Computed values

[Zr(HPO4)(OH)(H2O)4]⁺ cation in water, pentagonal bipyramidal, singlet, ligand bound by 2 phosphoryl O, protonated at phosphoryl O; ligand, in any protonation state: phosphate
functional: B3LYP-D4/C-PCM with 12 explicit outer waters
dav(Zr–O_phosphoryl): 2.171 Å
average zirconium–hydroxide bond distance: 2.022 Å
mean zirconium–oxygen distance for inner-sphere water ligands: 2.233 Å
number of solute–H···OH₂ hydrogen bonds to the outer waters: 8
count of accepted hydrogen bonds from outer-sphere water: 7